Simulation summary

Y4N3S (R-3m) was studied in DFT-r2SCAN, where its volume equals 16 Å³/atom.
AgAsS (Pnma, orthorhombic) was studied in r2SCAN+rVV10, where its volume equals 23 Å³/atom.